Simulation summary

Formula, Case, Method, Remark, Result
melt-quenched amorphous InGaZnO4 (quench rate 270 K/ps), "Zn atom (bonded to 4 O; to 3 O without the defect; 3.04 Å from the defect) at an O vacancy holding one H (charge -1; as H on metal; the missing O was bonded to 1 In, 1 Ga and 1 Zn; nearest metals Zn at 1.6 Å, In at 2.0 Å, Ga at 2.5 Å, Zn at 3.1 Å and Zn at 3.5 Å)", DFT (r2SCAN), "not checked against measurements; a learned potential made the glass; it may ionize in a larger cell; metals trap two of the electrons, and in HSE06 such forms are almost never as stable as charge +1; includes a lasting rearrangement of the glass; without the cell's charged background, about 0.2 eV higher per unit of positive charge; with the core hole its sign may differ", "Zn 1s binding energy shift without final-state effects, relative to the Zn average in the defect-free film -0.40 eV; defect-induced initial-state shift in the Zn 1s binding energy of the same atom -0.56 eV"
amorphous indium gallium zinc oxide with an atomic ratio of In:Ga:Zn = 3:1:2, "O atom (bonded to 2 In and 1 Zn; to 3 In and 1 Zn without the defect; 2.58 Å from the defect) at an O vacancy (charge 0; the missing O was bonded to 2 In and 1 Ga; nearest metals Ga at 1.5 Å, In at 1.8 Å, In at 2.5 Å, Ga at 3.4 Å and Zn at 3.5 Å)", DFT (r2SCAN), such values missed their lab check; a learned potential made the glass, oxygen-17 quadrupolar coupling C_Q 4.79 MHz; ηQ 0.21
isolated neutral Ag–Lu atom pair, "lowest state identified, spin-unrestricted SCF", scalar-relativistic r²SCAN, -, number of spin-up minus spin-down electrons with the atoms 1 Å apart 2; number of spin-up minus spin-down electrons with the atoms 1.1 Å apart 2; number of spin-up minus spin-down electrons with the atoms 1.2 Å apart 2; number of spin-up minus spin-down electrons with the atoms 1.3 Å apart 2; number of spin-up minus spin-down electrons with the atoms 1.4 Å apart 2; number of spin-up minus spin-down electrons with the atoms 1.5 Å apart 2
amorphous indium gallium zinc oxide with an atomic ratio of In:Ga:Zn = 2:1:2, "O atom (neighbours Zn at 2.00 Å (which has 4 O), In at 2.09 Å (6 O), In at 2.10 Å (5 O)), melt-quench model no. 1, without defects, 1 eV smearing, energy calibration from the experimental ZnO peak position", r²SCAN with half a core hole, not checked against measurements; a learned potential made the glass, O K-edge XAS peak cross-section (1st of 3 peaks) 0.74 Mb; oxygen K-edge photoabsorption cross section at peak 2 of 3 0.99 Mb; peak absorption cross section σ_peak at the oxygen K edge (3rd peak out of 3) 0.99 Mb
gaseous OsCl3⁺, "triplet, cation of: osmium trichloride", r²SCAN-D4//ωB97X-D3(BJ), "the singlet is spin-contaminated, so the true gap is probably about twice this", E(singlet) − E(triplet) 0.26 eV
baddeleyite-type hafnium dioxide, "Sn_{Hf} defect, charge -1, spin 1/2, about C1 symmetry, nucleus: Hf with 7 O at 2.06 to 2.23 Å, 4.0 Å from the atom with the most spin, mean of 2 alike", PBEsol on HSE06 geometries, this charge is never the stable one, site spin magnetisation (Voronoi-cell integration) 0.012 electrons
alpha-gallium(III) nitride, "(F_{i} + O_{N}) complex, charge +1, spin 1/2, about C1 symmetry, nucleus: Ga with 4 N at 1.95 to 1.96 Å, 2.7 Å from the atom with the most spin", hybrid DFT (HSE06), this charge is never the stable one; the isotropic part lacks core polarization, gallium-69 hyperfine parameter along the principal axis of weakest coupling -24.0 MHz; ⁶⁹Ga A-tensor eigenvalue of intermediate magnitude -25.6 MHz; gallium-69 hyperfine parameter along the principal axis of strongest coupling -26.5 MHz
anatase TiO2 supercell of 16 formula units with 1 Al and 1 Ta substituting for Ti, "energetically preferred among the configurations studied, free of stress, space group No. 25 (Pmm2), a ≤ b (ideal anatase host axes)", r²SCAN+rVV10, not checked against measurements; includes local shifts around the defects, mean polar displacement Δ_Ti along a 0.000 Å; polar displacement parallel to b averaged over titanium sites 0.000 Å; polar displacement parallel to c averaged over titanium sites 0.004 Å; formal-charge ionic polarization 0.6 μC/cm2
non-crystalline SiO2 with 1 mol of OH per 6 mol of Si (simulation cell Si36O75H6), "one N2 molecule, at the bottleneck of one simulation cell, centered 0.96 Å from the nearest atom of the unperturbed glass, shortest guest–host contact N···H 2.12 Å", transition-state theory on r²SCAN+rVV10, not checked against measurements; the glass is a bond-switching model; the barrier is only a lower bound for its path; uncertain by an order of magnitude or more; a real film may be far more permeable, "log10(P in mol/m/s/Pa) for the given cell, dilute-gas regime, 25 °C -28.3; log10(P in mol/m/s/Pa) for the given cell, dilute-gas regime, 200 °C -23.3; log10(P in mol/m/s/Pa) for the given cell, dilute-gas regime, 400 °C -20.6"
amorphous SiO2 with 4.1 OH per nm², "reaction O-H* + HfCl4 → O-HfCl3* + HCl at a full inhibitor layer of HCOOH (bound by HCOOH + OH* → CHO2* + H2O; 4.1 per nm²), less one molecule per cell,, 1.45 nm² cell, gas at 10 Pa", transition-state theory on r²SCAN+rVV10, not checked against measurements; one patch of a glass that a learned potential made; the slab has a lower form; with estimated vibrations, "activation energy of the reaction from the adsorbed state, from the local Arrhenius slope at 250 °C 0.53 eV; log10 of the frequency factor for reaction of the adsorbed molecule in s⁻¹ at 250 °C 13.1; log10[k(250 °C)/s⁻¹] for the adsorbed precursor state reacting 8.0; decadic logarithm of the reverse reaction rate constant, k in s⁻¹, at 250 °C 10.4; Ea,des of the gaseous product at 250 °C (Arrhenius) 0.37 eV; log10 of the frequency factor for desorption of the gaseous product in s⁻¹ at 250 °C 15.6"
"aqueous cleavage of the Si-N bond of Si(NH2)-NH at a corner of the cage Si4(NH)6, whose other corners bear H (a cluster model of silicon nitride) by acid hydrolysis with H3O⁺", "associative pathway, 3 additional explicit waters, etchant concentration 1 mol/L", PBE0-D3(BJ)/SMD//B3LYP-D4, this method missed its lab check, "ΔGRC relative to isolated reactants (T = 25 °C) -28.2 kJ mol⁻¹; G(TS1) − G(separated reactants) for Si–O formation at 25 °C -4.4 kJ mol⁻¹; G_rel of the intermediate (adduct, 25 °C, separated reactants as reference) -18.4 kJ mol⁻¹; Gibbs energy of the Si–N cleavage transition state (TS2) at 25 °C measured from the reactants at infinite separation -14.3 kJ mol⁻¹; relative Gibbs energy of the post-reaction complex (25 °C, separated reactants as zero) -145.4 kJ mol⁻¹"
reaction Ru(chd)(CO)3(g) → Ru(s) + 11/2 C(s) + 3/2 CO2(g) + 2 CH4(g), "chd: 1,3-cyclohexadiene", r²SCAN+rVV10//rev-vdW-DF2, "this method missed its lab check, putting depositions too far uphill", "electronic reaction energy ΔEr -3.72 eV; free energy change of the reaction at 200 °C, 1 bar of each gas -5.10 eV; free energy change of the reaction at 300 °C, 1 bar of each gas -5.36 eV; free energy change of the reaction at 400 °C, 1 bar of each gas -5.61 eV"
incoming O atom adsorbed on Ir(111) with 5.0 O per nm² already on the surface, A = 1.61 nm², RPBE//rev-vdW-DF2, the same calculation in rev-vdW-DF2 missed its lab check on clean surfaces; the clean surface's cell may differ in width, "E_ads − E_ads(clean surface), positive if weaker 0.38 eV"
gaseous AlMeCl2, -, PBE0-D3(BJ), -, permanent electric dipole moment 2.06 D; energy of the highest-lying occupied molecular orbital -8.89 eV; calculated H-L gap 7.95 eV; E_ZPE 101.7 kJ mol⁻¹; absolute entropy at 298 K (standard state) 334 J/(mol K); harmonic wavenumber of the most intense infrared absorption 720 cm-1
the gas-phase dissociation MoCp2F → MoCp2 + F, -, B2GP-PLYP-D3(BJ)//ωB97X-D3(BJ), not checked against measurements, 0 K bond dissociation energy 4.52 eV
I on N's site in free-standing monolayer h-BN, -, r²SCAN+rVV10, the conduction band edge is a weakly bound state; such values missed their lab check, double donor level (2+/+) below Ec 6.31 eV; donor level (+/0) below Ec 5.35 eV; acceptor level (0/-) below Ec 0.60 eV